Computed values

monoclinic W2ScYN6 (C2/c, no. 15), calculated at 300 K by DFT (r2SCAN) → frequency at which the normalised accumulated lattice thermal conductivity for 100 nm crystallites reaches 50% 71 1/cm, frequency at which the normalised accumulated lattice thermal conductivity for 100 nm crystallites reaches 90% 183 1/cm
NiGa2Te4 (P1), at 300 K by r2SCAN+rVV10 → frequency at which the normalised accumulated lattice thermal conductivity for 100 nm crystallites reaches 50% 40 1/cm, frequency at which the normalised accumulated lattice thermal conductivity for 100 nm crystallites reaches 90% 70 1/cm
RbGeIO6 (P312), at 300 K by DFT (r2SCAN) → frequency at which the normalised accumulated lattice thermal conductivity for 100 nm crystallites reaches 50% 94 1/cm, frequency at which the normalised accumulated lattice thermal conductivity for 100 nm crystallites reaches 90% 303 1/cm
orthorhombic AlScBa2Se5 (Cmc2_1, no. 36), calculated at 600 K by r2SCAN+rVV10 → frequency at which the normalised accumulated lattice thermal conductivity for 100 nm crystallites reaches 50% 46 1/cm, frequency at which the normalised accumulated lattice thermal conductivity for 100 nm crystallites reaches 90% 135 1/cm